Simulation summary

Within r2SCAN+rVV10 with HSE06 band edges, an orthorhombic HfGeTe$_{4}$(010)/cubic Ge(110) stack is found to have a VBO (HfGeTe$_{4}$ − Ge) of -0.406 eV and a CBO (HfGeTe$_{4}$ − Ge) of -0.425 eV.

Within r2SCAN+rVV10 with HSE06 band edges, Ia-3d Y3Al5O12(110) on F-43m TiNiSn(110) is found to have a VBO (Y$_{3}$Al$_{5}$O$_{12}$ − TiNiSn) of -4.30 eV and a CBO (Y$_{3}$Al$_{5}$O$_{12}$ − TiNiSn) of 1.36 eV.

Within r2SCAN+rVV10 with HSE06 band edges, Pca21 HfO2(110) on Fd-3m C(110), fit 2 is found to have a VBO (HfO$_{2}$ − C) of -2.28 eV and a CBO (HfO$_{2}$ − C) of -1.54 eV. Experiment gives C on HfO2 a Schottky barrier for electrons of 2.05 eV (graphene contact). Experiment gives the interface of C with HfO2 a valence band offset of 2.6 eV (C's edge is the higher, 120 C ALD film on H-terminated diamond).

Within r2SCAN+rVV10 with HSE06 band edges, a cubic LuNiSb(110)/tetragonal SnO$_{2}$(110) stack is found to have a VBO (LuNiSb − SnO$_{2}$) of 3.48 eV and a CBO (LuNiSb − SnO$_{2}$) of 0.969 eV.

a tetragonal InPS$_{4}$(100)/orthorhombic Sr$_{3}$Sn$_{2}$O$_{7}$(100) stack was studied in r2SCAN+rVV10 with HSE06 band edges, where its VBO (InPS$_{4}$ − Sr$_{3}$Sn$_{2}$O$_{7}$) equals -0.986 eV and its CBO (InPS$_{4}$ − Sr$_{3}$Sn$_{2}$O$_{7}$) equals -1.65 eV.

Within r2SCAN+rVV10 with HSE06 band edges, an orthorhombic SiS$_{2}$(100)/hexagonal MoSe$_{2}$(0001) stack, fit 2 is found to have a VBO (SiS$_{2}$ − MoSe$_{2}$) of -1.63 eV and a CBO (SiS$_{2}$ − MoSe$_{2}$) of 0.842 eV.

a monoclinic Ca$_{3}$WO$_{6}$(10-1)/cubic InSb(110) stack was studied in r2SCAN+rVV10 with HSE06 band edges, where its VBO (Ca$_{3}$WO$_{6}$ − InSb) equals -3.61 eV.

a rhombohedral RbYS$_{2}$(10-11)/tetragonal SnO$_{2}$(100) stack was studied in r2SCAN+rVV10 with HSE06 band edges, where its VBO (RbYS$_{2}$ − SnO$_{2}$) equals 2.28 eV and its CBO (RbYS$_{2}$ − SnO$_{2}$) equals 2.65 eV.

a cubic BaS(100)/hexagonal WS$_{2}$(0001) stack was studied in r2SCAN+rVV10 with HSE06 band edges, where its VBO (BaS − WS$_{2}$) equals 0.0619 eV and its CBO (BaS − WS$_{2}$) equals 1.62 eV.

Within r2SCAN+rVV10 with HSE06 band edges, an orthorhombic CsPbBr$_{3}$(010)/cubic InP(100) stack is found to have a VBO (CsPbBr$_{3}$ − InP) of 0.145 eV and a CBO (CsPbBr$_{3}$ − InP) of 0.431 eV.

Within r2SCAN+rVV10 with HSE06 band edges, an orthorhombic Bi$_{2}$TeO$_{5}$(100)/tetragonal BiOCl(001) stack is found to have a VBO (Bi$_{2}$TeO$_{5}$ − BiOCl) of 2.18 eV and a CBO (Bi$_{2}$TeO$_{5}$ − BiOCl) of 1.90 eV.

Within r2SCAN+rVV10 with HSE06 band edges, a SiC(110) [F-43m]/cubic KZnF$_{3}$(100) stack is found to have a VBO (SiC − KZnF$_{3}$) of 3.96 eV and a CBO (SiC − KZnF$_{3}$) of -0.189 eV.